Calculated properties

According to DFT (LDA), PtZr<sub>2</sub>Si<sub>2</sub> (P4/mbm, No. 127) has a density of states within about 0.4 eV of the Fermi energy of 0.460 states/eV per atom. At the DFT (r2SCAN) level, K<sub>2</sub>BC<sub>3</sub>N<sub>3</sub> (Fdd2, No. 43) shows a formation energy from the elements of -0.33 eV atom⁻¹. According to hybrid DFT (HSE06), the (10-10) surface of Ga<sub>2</sub>Ni<sub>3</sub>Mn (P-3m1, No. 164) (film 10.5 angstroms in thickness) has a net magnetization of 0.85 μ_B/atom. At the DFT (LDA) level, the (10-10) surface of Al<sub>3</sub>AuY<sub>3</sub>Si<sub>2</sub> (P-62m, No. 189) (film 12.0 angstroms in thickness) shows a density of states within about 0.2 eV of the Fermi energy of 0.449 states/eV per atom. At the DFT-PBEsol level, the (001) surface of Cu<sub>6</sub>NiSc<sub>2</sub> (C2/m, No. 12) (film 11.2 angstroms in thickness) shows an E<sub>surf</sub> of 1.51 J/m². According to hybrid DFT (HSE06), Mo substituting for Ta in TiTaW (P3m1) (1 in 9) has a density of states within about 0.4 eV of the Fermi energy of 0.758 states/eV per atom. At the optB86b-vdW level, a neutral silver vacancy (site 2 of 3) in AlAg<sub>5</sub> (P4/mmm, No. 123) (24-atom cell, Ag-rich growth conditions) (remark: doubtful: it includes the strain energy of another functional's geometry) shows a defect formation energy of 0.88 eV. At the r2SCAN+SOC level, Ge substituting for Si (site 1 of 2) in CaLaAg4Si4 (P4/mmm) (1 in 16) shows a density of states within about 0.4 eV of the Fermi energy of 0.267 states/eV per atom. According to vdW-DF, the (001) surface of GaBiO<sub>3</sub> (Pcca, No. 54) (film 19.8 angstroms in thickness) has an IP of 4.78 eV. At the BLYP level, W substituting for Ti in TiCuAl6 (P4/mmm) (1 in 4) (remark: doubtful: it includes the strain energy of another functional's geometry) shows a substitution energy E<sub>sub</sub> of 1.21 eV. According to AM05, a silver atom occupying a niobium lattice site in niobium monosulfide (NbS) (P3m1, No. 156) (1-in-18 replacement) has a density of states within about 0.4 eV of the Fermi energy of 0.569 states/eV per atom. According to hybrid DFT (HSE06), Hg substituting for Al in AgAlSnTe4 (I-4) (1 in 5) has a computed largest E<sub>g</sub> near the Fermi energy of 1.205 eV and a computed energy gap between occupied and unoccupied states of 0.000 eV. According to DFT (LDA), a gallium atom occupying a zinc lattice site (8-fold site) in Zn<sub>3</sub>AuIr<sub>2</sub> (C2/m, No. 12) (1-in-12 replacement) (remark: doubtful: it includes the strain energy of another functional's geometry) has a substitution energy E<sub>sub</sub> of -0.23 eV. At the HSE06+D3(BJ) level, an atomically thin sheet of MoNbS<sub>2</sub>Se<sub>2</sub> (C2/m, No. 12) (2-layer-thick film) shows a work function of 6.03 eV. According to PBEsol+DMFT, CuLaO<sub>3</sub> (Ama2, No. 40) has a maximum long-time d-shell magnetic moment in the paramagnetic phase of 0.021 μB and a largest equal-time local magnetic moment of any d shell of 0.817 μB. According to hybrid DFT (HSE06), Ni<sub>6</sub>Co<sub>3</sub>Fe<sub>2</sub>Mn (P2/m, No. 10) has a maximum site-projected spin moment of 3.700 μB. According to vdW-DF3-opt2, a strontium atom occupying a calcium lattice site in Al<sub>2</sub>Ni<sub>3</sub>Ca (P6/mmm, No. 191) (1-in-6 replacement) (remark: doubtful: it includes the strain energy of another functional's geometry) has a substitution energy E<sub>sub</sub> of 0.46 eV. According to HSE06+D3(BJ), In2Te3 (P1) (remark: doubtful: the step to a band edge, which was taken from another method's bands, may not hold here) has a computed largest E<sub>g</sub> near the Fermi energy of 0.911 eV and a computed energy gap between occupied and unoccupied states of 0.911 eV. When In2Te3 (F-43m) is measured, the band gap is 1.2 eV. At the hybrid DFT (HSE06) level, the neutral oxygen interstitial in KCsS (P4/nmm, No. 129) (24-atom supercell, elemental reference states) (remark: doubtful: it includes the strain energy of another functional's geometry) shows a defect formation energy of -1.23 eV. At the DFT-PBEsol level, Co substituting for Cu in NbPd6Cu (P4/mmm) (1 in 4) shows a substitution energy E<sub>sub</sub> of 0.70 eV. According to r2SCAN+rVV10, Al<sub>5</sub>BN<sub>6</sub> (P-62m, No. 189) has a computed band-gap energy of 2.79 eV. According to DFT-PBEsol, Sc<sub>4</sub>CSeS<sub>2</sub> (Cmmm, No. 65) has a cell volume per atom of 16.5 A^3/atom. According to DFT (LDA), a (10-10)-cut slab of Nb<sub>6</sub>CN<sub>2</sub> (approximately 9 Å thick, indexed in the ordered unit cell, with Ta on the outermost Nb sites) has a work function of 4.05 eV. According to DFT-PBEsol, neutral hafnium on the palladium site (next to 1 Ag, 5 Hf and 4 Pd) in AgPd<sub>3</sub>Hf<sub>2</sub> (P4mm, No. 99) (24-atom supercell, elemental reference states) has a defect formation energy of 2.52 eV.